DFT-PBEsol predicts that a (100) surface slab of MgLa2P2 (about 12 Å thick (on the ordered crystal's own axes), with Sc for the outermost La) has a density of states within about 0.2 eV of the Fermi level of 0.566 states/eV per atom.
HISS predicts that AgCu2Al2 in P4/mbm has a density of states within about 0.2 eV of the Fermi level of 0.170 states/eV per atom.
DFT (LDA) predicts that the (10-10) surface of BaCu2In in P6_3/mmc (11.7 Å film) (remark: doubtful) has a density of states within about 0.2 eV of the Fermi level of 0.620 states/eV per atom.
rVV10 predicts that Ga4S3Te3 in Cm has a density of states within about 0.2 eV of the Fermi level of 0.203 states/eV per atom.
DFT (LDA) predicts that TaAuAl in P4/nmm has a density of states within about 0.2 eV of the Fermi level of 0.505 states/eV per atom.
DFT-r2SCAN gives a (100) surface slab of Pd5Ni7 (about 12 Å thick ({10-12} on the underlying hexagonal axes), with Ge for the outermost Pd) a density of states within about 0.2 eV of the Fermi level of 0.938 states/eV per atom, a spin polarisation near the Fermi level of -64.63 % and a largest spin moment on one atom of 1.009 μB.
WC gives the (1 0 0) surface of CaPd4Bi2 in P4_2/mnm (12.0 Å film) a density of states within about 0.2 eV of the Fermi level of 0.619 states/eV per atom.
HISS gives Pt5PdZn4 in P4/mmm a density of states within about 0.2 eV of the Fermi level of 0.278 states/eV per atom.
DFT-r2SCAN predicts that the (100) surface of SrMgTiPt2 in I-4m2 (6.4 Å film) has a density of states within about 0.2 eV of the Fermi level of 0.704 states/eV per atom.
DFT (LDA) predicts that LaNi2Ga in R-3m has a density of states within about 0.2 eV of the Fermi level of 0.779 states/eV per atom and a mean Fermi velocity of 3.694 10⁵ m/s.
DFT (LDA) predicts that K2AgNiBr6 in R-3 has a density of states within about 0.2 eV of the Fermi level of 0.361 states/eV per atom and a largest spin moment on one atom of 0.000 μB.
DFT-PBEsol predicts that a (110) surface slab of Sc2NiGa (about 9 Å thick (on the ordered crystal's own axes), with Co for the outermost Ni) has a density of states within about 0.2 eV of the Fermi level of 0.821 states/eV per atom.
DFT-PBEsol predicts that the (110) surface of ScHfRuCo in P4mm (8.9 Å film) has a density of states within about 0.2 eV of the Fermi level of 0.834 states/eV per atom and a largest spin moment on one atom of 0.000 μB.
DFT-HSE06 gives the (1 0 0) surface of SrHfIr2Al in I-4m2 (8.5 Å film) a density of states within about 0.2 eV of the Fermi level of 0.406 states/eV per atom.
DFT-HSE06 predicts that the (10-10) surface of AuInBi in P6_3mc (7.8 Å film) has a density of states within about 0.2 eV of the Fermi level of 0.376 states/eV per atom.
DFT-PBEsol predicts that Au2Zn2Al in Cmc2_1 has a density of states within about 0.2 eV of the Fermi level of 0.211 states/eV per atom.